First-principles data

ωB97M-V/SMD//B3LYP-D4 with no outer waters run on aqueous [Y(C2O4)(OH)(H2O)5] complex, dodecahedral, singlet, ligand bound by 2 carboxyl O; ligand, in any protonation state: oxalate finished: Y partial atomic charge (IAO) = 1.37 e, IAO charge on the oxalate ligand = -1.52 e, mean IAO charge of the aqua ligands = 0.15 e, IAO charge on the hydroxide ligand = -0.59 e, net atomic charge of the most positive H from IAO population analysis = 0.431 e